Within PET-OMat-S (machine-learned potential), a neutral nitrogen monovacancy (site 3 of 4) in Ge₃Si₃N₈ (space group C2, no. 5) (relative to the pure elements, supercell of 28 atoms) is found to have an E_form of 3.6 eV.
A neutral Ga vacancy in Ga2Al2SnO8 (space group C2/m) (39-atom cell, from the pure elements) was studied in r²SCAN, where its E_form equals 10.5 eV.
Within WC, a neutral Cl vacancy in Na3Cl2Br (space group I4/mmm) (30-atom cell, from the pure elements) (remark: doubtful: it includes the strain energy of another functional's geometry) is found to have an E_form of 4.4 eV.
Within MACE-MPA-0 (machine-learned potential), a neutral Ge interstitial in Pt2GeSi (space group Pmc21) (32-atom cell, from the pure elements) (remark: doubtful) is found to have an E_form of 3.5 eV.
Within GGA-PBE, a neutral lithium monovacancy in rock-salt LiBr (space group Fm3̄m, no. 225) (54-atom host supercell, Br-rich regime) is found to have an E_form of 0.8 eV.
A neutral magnesium-on-chlorine antisite defect (site 1 of 2) in Mg₃ICl₅ (space group P31m, no. 157) (relative to the pure elements, supercell of 27 atoms) was studied in DFT-LDA (remark: doubtful: it includes the strain energy of another functional's geometry), where its E_form equals 5.4 eV.
Within GGA-PBEsol, a neutral bismuth-on-indium antisite defect (14-fold site) in In-Bi compound In₂Bi (space group P6̄m2, no. 187) (27-atom host supercell, Bi-rich regime) is found to have an E_form of 0.1 eV.
Within revPBE+D3(BJ), a neutral sulfur monovacancy in Al₃S₄ (aluminum sulfide) (space group Fd3̄m, no. 227) (56-atom host supercell, Al-rich regime) (remark: doubtful: it includes the strain energy of another functional's geometry) is found to have an E_form of 0.7 eV.
Within MACE-MPA-0+D3(BJ) (machine-learned potential), a neutral copper monovacancy (site 2 of 2) in MgCu₂SnTe₄ (magnesium copper tin telluride) (space group I4̄, no. 82) (relative to the pure elements, supercell of 32 atoms) is found to have an E_form of 0.3 eV.
A neutral tellurium monovacancy in a sheet of GaGeTe (relative to the pure elements, supercell of 24 atoms) was studied in PET-OMat-S (machine-learned potential), where its E_form equals 2.4 eV.
Within MACE-MPA-0 (machine-learned potential), a neutral Hg vacancy (site 3 of 3) in Cd2Hg3ZnTe6 (space group P3m1) (36-atom cell, from the pure elements) is found to have an E_form of 0.8 eV.
A neutral zirconium self-interstitial in HfZr₄C₂N₃ (space group Cm, no. 8) (relative to the pure elements, supercell of 30 atoms) was studied in DFT-LDA (remark: doubtful: it includes the strain energy of another functional's geometry), where its E_form equals 9.0 eV.
A neutral germanium monovacancy (site 7 of 7) in Ge₇Si₃ (space group R3m, no. 160) (30-atom host supercell, Si-rich regime) was studied in GGA-PBEsol (remark: doubtful: it includes the strain energy of another functional's geometry), where its E_form equals 2.7 eV.
Within r²SCAN, a neutral tungsten-on-molybdenum antisite defect in W₂MoSi₆ (tungsten molybdenum silicide) (space group C222, no. 21) (relative to the pure elements, supercell of 36 atoms) is found to have an E_form of 0.6 eV.
Within SevenNet-0 (machine-learned potential), a neutral indium monovacancy (site 1 of 2) in InGaN₂ (indium gallium nitride) (space group P3m1, no. 156) (biaxial ε∥ = +2.4%, (0001) plane in the ordered lattice's basis, cell size 32 atoms, μi at pure-element values) is found to have an E_form of 5.5 eV.
Within DFT-LDA, neutral interstitial boron in HfNbCN (space group R3m, no. 160) (relative to the pure elements, supercell of 28 atoms) is found to have an E_form of 3.4 eV.
A neutral Ge-on-Ti antisite in Mg2TiGeO6 (space group R3) (40-atom cell, from the pure elements) was studied in GGA-PBE (remark: doubtful: it includes the strain energy of another functional's geometry), where its E_form equals 4.0 eV.
Within rSCAN, a neutral germanium monovacancy (site 4 of 5) in GeC (space group R3m, no. 160) (30-atom host supercell, Ge-rich regime) (remark: doubtful: it includes the strain energy of another functional's geometry) is found to have an E_form of 6.7 eV.
Within PET-OMat-S (machine-learned potential), a neutral silicon monovacancy in Ge₄Si (space group C2/m, no. 12) (30-atom host supercell, Ge-rich regime) is found to have an E_form of 2.6 eV.
Within SevenNet-0 (machine-learned potential), a neutral Mg interstitial in h-MgO (space group P63/mmc) (32-atom cell, O-rich) is found to have an E_form of 9.4 eV.
Within PBE+D3(BJ), a neutral sulfur monovacancy (site 1 of 3) in Sn₂S₃Se (space group P3m1, no. 156) (relative to the pure elements, supercell of 24 atoms) is found to have an E_form of 1.8 eV.
A neutral magnesium monovacancy in tetragonal Sr₂MgWO₆ (relative to the pure elements, supercell of 40 atoms) was studied in LAK (remark: doubtful: it includes the strain energy of another functional's geometry), where its E_form equals 10.1 eV.
Within MACE-MPA-0 (machine-learned potential), a neutral Hg interstitial in Ba2Pd7Hg3O14 (space group C2/m) (26-atom cell, from the pure elements) is found to have an E_form of 1.3 eV.
A neutral germanium monovacancy in SiGe (space group R3̄m, no. 166) (64-atom host supercell, Si-rich regime) was studied in GGA-PBEsol (remark: doubtful), where its E_form equals 3.1 eV.
A neutral carbon self-interstitial in ZnCdC₂O₆ (space group R3̄, no. 148) (relative to the pure elements, supercell of 40 atoms) was studied in DFT-LDA, where its E_form equals 4.8 eV.
A neutral gold monovacancy in Na₂AuAs (sodium gold arsenide) (space group Cmcm, no. 63) (relative to the pure elements, supercell of 32 atoms) was studied in AM05 (remark: doubtful: it includes the strain energy of another functional's geometry), where its E_form equals 1.3 eV.
A neutral H interstitial in HfSiSe (space group P4/nmm) (24-atom cell, from the pure elements) was studied in r²SCAN (remark: doubtful: it includes the strain energy of another functional's geometry), where its E_form equals 0.9 eV.
A neutral aluminum-on-yttrium antisite defect in LaYAl₂O₆ (lanthanum yttrium aluminum oxide) (space group Imm2, no. 44) (relative to the pure elements, supercell of 40 atoms) was studied in WC (remark: doubtful: it includes the strain energy of another functional's geometry), where its E_form equals 4.3 eV.
A neutral C vacancy in Si7C (space group P-4m2) (32-atom cell, C-rich) was studied in GGA-PBEsol (remark: doubtful), where its E_form equals 0.4 eV.
A neutral C vacancy (site 3 of 3) in NaLiC2 (space group C2) (24-atom cell, from the pure elements) was studied in GGA-PBE, where its E_form equals 3.5 eV.
Within MACE-MPA-0 (machine-learned potential), a neutral aluminum self-interstitial in Al₃As₂Sb (space group P3m1, no. 156) (relative to the pure elements, supercell of 48 atoms) is found to have an E_form of 1.6 eV.
Within GGA-PBEsol, a neutral carbon monovacancy in TiNbC₂ (titanium niobium carbide) (space group R3̄m, no. 166) (relative to the pure elements, supercell of 28 atoms) is found to have an E_form of 0.3 eV.